DFT results

CaHI (space group P4/nmm), sheet, 1 layer / HSE06+D3 / z_max − z_min of the atomic positions: 5.644 Å / lattice parameter a: 3.990 Å
Bi5SbSe3Te6, neutral Se antisite on the Te site (site 4 of 6) in a sheet, 30-atom supercell / hybrid DFT (HSE06) / z_max − z_min of the atomic positions: 7.425 Å / average outward breathing displacement of the defect's nearest neighbours: -0.033 Å / largest atomic shift in the host crystal: 0.059 Å